Simulation summary

compound; space group; system; functional; mean atomic volume [Å³/atom]
tetragonal LaNbVSi2C; P4/mmm, tetragonal; at 5 GPa; MACE-MPA-0 (machine-learned potential); 16
tetragonal Mg3Sn2ZnO6; P4mm, tetragonal; at 6 GPa; MACE-MPA-0+D3(BJ) (machine-learned potential); 14
Rh2CuAl; P2/m; -; PBEsol; 13
orthorhombic Co2PtAl3; Cmmm, orthorhombic; -; HISS; 12